{"compound": "Hf2Si3C5", "space_group": "R3m", "method": "GGA-PBE", "a-axis lattice constant [Å]": 3.279, "lattice parameter c [Å]": 40.93, "ρ [g/cm3]": 6.551, "⟨d_NN⟩ [Å]": 1.950, "minimum first-shell distance around C [Å]": 1.860, "longest center-to-vertex distance in the C coordination polyhedron [Å]": 2.097}
{"compound": "ErGdAg2Bi", "space_group": "P42/mnm", "method": "PBE+U", "a-axis lattice constant [Å]": 7.802, "lattice parameter c [Å]": 8.316}
{"compound": "zeta-Nb4C3", "method": "GGA-PBEsol", "a-axis lattice constant [Å]": 3.121, "lattice parameter c [Å]": 30.41, "ρ [g/cm3]": 7.914, "⟨d_NN⟩ [Å]": 2.180, "expt.": "a = 3.14, c = 30.1 Å (laitakarite type)"}
{"compound": "BZrN2Cl", "space_group": "I-4m2", "method": "GGA-PBEsol", "a-axis lattice constant [Å]": 3.924, "lattice parameter c [Å]": 8.785, "ρ [g/cm3]": 4.063, "⟨d_NN⟩ [Å]": 1.791}
{"compound": "BiNi3F12", "space_group": "Im-3m", "method": "PBE+U", "a-axis lattice constant [Å]": 7.992}
{"compound": "InGaAsSb", "space_group": "R3m", "system": "+2% biaxial strain in the (0001) plane", "method": "LDA", "a-axis lattice constant [Å]": 4.354, "lattice parameter c [Å]": 20.90, "ρ [g/cm3]": 5.534, "⟨d_NN⟩ [Å]": 2.607, "minimum first-shell distance around In [Å]": 2.610, "longest center-to-vertex distance in the In coordination polyhedron [Å]": 2.736}
{"compound": "Mg4ZnO5", "space_group": "R-3m", "system": "-1% uniaxial strain along [0001]", "method": "GGA-PBEsol", "a-axis lattice constant [Å]": 2.994, "lattice parameter c [Å]": 36.15, "ρ [g/cm3]": 4.305, "⟨d_NN⟩ [Å]": 2.101, "minimum first-shell distance around O [Å]": 2.089, "longest center-to-vertex distance in the O coordination polyhedron [Å]": 2.131}
{"compound": "NbWSSe3", "space_group": "P3m1", "system": "+0.5% biaxial strain parallel to (0001)", "method": "PBE+D3(BJ)", "a-axis lattice constant [Å]": 3.327, "lattice parameter c [Å]": 12.50, "ρ [g/cm3]": 7.561, "⟨d_NN⟩ [Å]": 2.525, "minimum first-shell distance around Se [Å]": 2.554, "longest center-to-vertex distance in the Se coordination polyhedron [Å]": 2.577}
{"compound": "ZrTiH2", "space_group": "Pmmm", "system": "+2% uniaxial strain along [010]", "method": "GGA-PBEsol", "a-axis lattice constant [Å]": 3.020, "unit-cell parameter b [Å]": 3.161, "lattice parameter c [Å]": 4.714, "ρ [g/cm3]": 5.207, "⟨d_NN⟩ [Å]": 1.907, "minimum first-shell distance around Zr [Å]": 2.016}
{"compound": "AlCu", "space_group": "P-6m2", "system": "+2.4% biaxial strain in the (0001) plane", "method": "LDA", "a-axis lattice constant [Å]": 2.797, "lattice parameter c [Å]": 3.923, "ρ [g/cm3]": 5.658, "⟨d_NN⟩ [Å]": 2.540, "minimum first-shell distance around Al [Å]": 2.540, "longest center-to-vertex distance in the Al coordination polyhedron [Å]": 2.797, "expt.": "unstrained AlCu (η, C2/m): density = 5.31 g/cm³"}
{"compound": "D022 Mn3Ga", "space_group": "I4/mmm", "method": "GGA-PBEsol", "a-axis lattice constant [Å]": 3.728, "lattice parameter c [Å]": 6.948, "ρ [g/cm3]": 8.064, "⟨d_NN⟩ [Å]": 2.548, "expt.": "a = 3.91, c = 7.113 Å (D0_22, polycrystal, annealed at 400 C, XRD Rietveld refinement), density = 7184 kg/m³, or 7.184 g/cm³ (tetragonal, 300 K, from X-ray cell)"}
{"compound": "Al4PAs3", "space_group": "Pmm2", "method": "GGA-PBEsol", "a-axis lattice constant [Å]": 3.979, "unit-cell parameter b [Å]": 7.960, "lattice parameter c [Å]": 5.627, "ρ [g/cm3]": 3.388, "⟨d_NN⟩ [Å]": 2.417}